Simulation summary

bare Cu(111) surface, reaction [C11H19O2]* + Ru(tmm)(CO)3 → [C11H19O2]Ru(tmm)(CO)2* + CO (Ru(tmm)(CO)3 = tricarbonyl(trimethylenemethane)ruthenium) at a full inhibitor layer of 2,2,6,6-tetramethyl-3,5-heptanedione (enol) (bound by Hthd → C11H19O2* + ½ H2; 1.3 per nm²), 1.48 nm² surface unit cell | r2SCAN+rVV10 (remark: not checked against measurements) | reaction energy to the adsorbed products, relative to the separated reactants 0.36 eV | net reaction energy with reactants and products at infinite separation 0.88 eV
Al₃Nb(1 0 1) surface (space group I4/mmm, tetragonal), outer planes as cut: Nb/Al/Al/Al at depths of 0.0/0.9/1.8/2.6 Å, axes: 3.8 × 3.8 × 8.6 Å | RPBE//rev-vdW-DF2 (remark: not checked against measurements) | WF 3.12 eV
monoclinic HfO₂ (space group P2₁/c, monoclinic), La–vacancy defect pair (LaHf–VO), charge 0, spin 1/2, on the O site with 3 Hf at a mean 2.08 Å, about C1 symmetry, nucleus: Hf with 6 O at 2.06 to 2.17 Å, with the most spin | PBEsol on HSE06 geometries (remark: hardly checked against measurements for such a metal; the orbital term is left out, and may be large; the isotropic part lacks core polarization) | ¹⁷⁷Hf isotropic hyperfine parameter a_iso 168 MHz | ¹⁷⁷Hf dipolar HFC A_dip (A∥ = A_iso + 2A_dip) 12.5 MHz
NiAl(110) slab with Al/Ni termination carrying adsorbed Al(acac)I2, acac: acetylacetonate | detailed balance with unit sticking on r2SCAN+rVV10//rev-vdW-DF2 (remark: the same calculation in rev-vdW-DF2 missed its lab check on binding energies) | log10(k_des/s⁻¹) at 200 °C 6.4 | log10(k_des/s⁻¹) at 300 °C 8.9 | log10(k_des/s⁻¹) at 400 °C 10.6
electron-induced fragmentation of a free SiH₂(NSi₂H₆) molecule into SiH₂ + NSi₂H₆⁺ + 2e⁻ with the ion in a rearranged structure | ωB97M-V//ωB97X-D3(BJ) (remark: not checked against measurements) | 0 K thermochemical threshold energy 9.33 eV
a-InGaZnO (In:Ga:Zn = 3:2:1), Zn atom (bonded to 5 O at 2.01 to 2.18 Å), sample 2, generated by quenching, no defect introduced | LAK on r2SCAN geometries (remark: such values missed their lab check; a learned potential made the glass) | C_Q(⁶⁷Zn) 17.6 MHz
gas-phase reaction Si3H8 → SiH3SiH2 + SiH3 | optB88-vdW//PBE0-D3(BJ) (remark: not checked against measurements) | reaction enthalpy ΔrH at T = 298 K 294.6 kJ mol⁻¹
am-InGaZnO₄, In atom (bonded to 5 O; to 4 O without the defect; 3.84 Å from the defect) at an O vacancy holding two H (charge 0; as two H on metals; the missing O was bonded to 3 In and 1 Zn; nearest metals Zn at 1.9 Å, In at 2.2 Å, In at 2.2 Å, In at 2.3 Å and Zn at 3.0 Å) | LAK on r2SCAN geometries (remark: such values missed their lab check, which had only other elements; a learned potential made the glass; the sign means little, as η is near 1) | ¹¹⁵In quadrupole coupling C_Q (eQV_zz/h) -264 MHz
4H-SiC, vacancy–H defect pair (V_Si–Hᵢ), 4H polytype, charge -1, spin 1, on the hexagonal site of Si, about C3v symmetry, nucleus: C with 4 Si at 1.88 to 1.90 Å, 2.97 Å from the atom with the most spin, mean of 6 alike | HSE06 | smallest-magnitude principal value of the ¹³C hyperfine tensor 4.12 MHz | principal ¹³C hyperfine coupling constant of intermediate magnitude 4.25 MHz | ¹³C hyperfine tensor eigenvalue with the largest absolute value 10.4 MHz | core-polarization correction to the ¹³C Fermi-contact hyperfine coupling -2.10 MHz
amorphous Si3N4 with 4.3 NH2 and 4.3 NH per nm², carrying the product of Mo(PhEt)2 → Mo(PhEt)* + PhEt, reaction Mo(PhEt)* + H2 → Mo(H2)* + PhEt (with further changes of bonds, with the co-reactant's H-H bond parted), 1.16 nm² cell, gas at 10 Pa | transition-state theory on HSE06-D3(BJ)//r2SCAN+rVV10 (remark: not checked against measurements; a lower path may exist; its edge-sharing tetrahedra may be unusually reactive; one patch of a glass that a learned potential made; other bonds change too; the precursor's own reaction is doubtful; the saddle covers only part of the step; the slab has a lower form) | base-10 logarithm of the per-site net rate in s⁻¹ at 150 °C, assuming no competing reactions -15.5 | base-10 logarithm of the per-site net rate in s⁻¹ at 250 °C, assuming no competing reactions -11.9 | base-10 logarithm of the per-site net rate in s⁻¹ at 350 °C, assuming no competing reactions -9.4 | base-10 logarithm of the per-site net rate in s⁻¹ at 450 °C, assuming no competing reactions -7.6
amorphous ternary oxide containing indium and zinc in a mole ratio of 1 to 1, O atom (of a hydroxyl; neighbours Zn at 2.13 Å (which has 4 O), In at 2.19 Å (6 O), In at 2.20 Å (6 O); H at 1.010 Å; 1.01 Å from the defect) at interstitial H (charge +1; as a hydroxyl; nearest metals Zn at 2.4 Å, Zn at 2.6 Å, In at 2.6 Å, In at 2.8 Å and In at 3.0 Å) | r2SCAN ΔSCF (remark: a learned potential made the glass; without the cell's charged background, about 0.2 eV higher per unit of positive charge) | O 1s XPS binding energy shift vs. the mean over O atoms in the defect-free film 1.37 eV
amorphous In-Ga-Zn oxide (In:Ga:Zn = 1:1:4), O atom (neighbours Zn at 1.96 Å (which has 4 O), Zn at 2.04 Å (5 O), In at 2.07 Å (5 O), Zn at 2.08 Å (4 O); 2.49 Å from the defect) at interstitial H (charge -1; as H on metal; nearest metals Ga at 1.5 Å, Ga at 2.3 Å, Zn at 2.5 Å, Zn at 3.0 Å and Ga at 3.1 Å) | HSE06 ΔSCF on r2SCAN geometries (remark: not checked against measurements; a learned potential made the glass; usually not the lowest form at this charge; without the cell's charged background, about 0.2 eV higher per unit of positive charge) | O 1s XPS binding energy shift vs. the mean over O atoms in the defect-free film -0.66 eV